Calculated properties

We ran r2SCAN meta-GGA on C on Al's site in α-AlF3 in R-3c and found that its shortest C–F bond length, q = -4 is 1.58 Å and its off-centre displacement of the C atom at charge -4 is 1.85 Å.